First-principles data

## O_i near SiO$_{2}$/4H-SiC on the polar (0001) and (0001̄) faces (model 3), interface 1 of SiO$_{2}$ on Si-face 4H-SiC (0001), 5.6 Å into the 4H-SiC, coordinated by 1 C and 2 Si in charge state +2 and by 4 Si in charge state -2
TASK results
remark: one site in one model; a charge may be bound only by the small cell; its depth differs with its charge; the same calculation in HSE06 missed its lab check
effective correlation energy U (charge 0): 3.30 eV
effective correlation energy U (charge -1): -2.32 eV